Simulation summary

Formula & System & Method & Remark & Result \\
\hline
hydroxylated rutile SnO2(110), with 4.7 terminal OH and 4.7 bridging OH per nm², after replacing 0.8 OH per nm² by Br & 1.29 nm² cell & r2SCAN+rVV10 & sensitive to the slab's thickness & mean net atomic charge (Bader) of added Br with 1 Sn neighbors -0.55 e; mean length of the Br-Sn bonds formed by added Br with Sn coordination number 1 2.587 Å \\
rutile TiO$_2$ with 5.2 substitutions per nm² (2 Br for one O) on its originally clean (110) facet & 1.15 nm² cell & r2SCAN+rVV10 & a rebuilt layer, which a real surface needn't reach; sensitive to the slab's thickness & mean net atomic charge (Bader) of added Br with 2 Ti neighbors -0.53 e; mean length of the Br-Ti bonds formed by added Br with Ti coordination number 2 2.589 Å \\
initially bare α-MoO3(010), after replacing 1.5 O per nm² by S & 1.29 nm² cell & r2SCAN+rVV10 & the slab may be too thin & mean net atomic charge (Bader) of added S with 1 Mo neighbors -0.37 e; mean length of the S-Mo bonds formed by added S with Mo coordination number 1 2.104 Å \\
(111)-oriented bixbyite Y$_2$O$_3$ with 3.1 oxygen atoms per nm² of its clean surface exchanged for bromine at 2 Br per O & 1.94 nm² cell & r2SCAN+rVV10 & a rebuilt layer, which a real surface needn't reach & mean net atomic charge (Bader) of added Br with 3 Y neighbors -0.73 e; mean length of the Br-Y bonds formed by added Br with Y coordination number 3 2.939 Å \\
rearranged form of fluorinated hexagonal La$_2$O$_3$(0001), with F, after adsorbing 1.7 HF per nm² & 1.20 nm² cell & r2SCAN+rVV10 & a rebuilt layer, which a real surface needn't reach & average Bader charge of added F bonded to 4 La, at least one of which lies more than 0.6 Å above it -0.81 e; average F-La bond length for added F bonded to 4 La (at least one of them more than 0.6 Å above the F) 2.550 Å \\